Simulation summary

crystal, case, method, remark, r(O–O) [angstrom], largest harmonic vibrational wavenumber with only the defect atoms free to move [1/cm], mean Bader charge on those oxygen atoms [e]
interstitial O in amorphous In-Ga-Zn-O with an In:Ga:Zn atomic ratio of 2:3:1, "charge 0, as a peroxide ion, with O bonded to Ga at 2.09 Å, In at 2.26 Å, In at 2.42 Å, and O bonded to In at 2.18 Å, In at 2.28 Å", DFT-r2SCAN, a learned potential made the glass, 1.497, 865, -0.72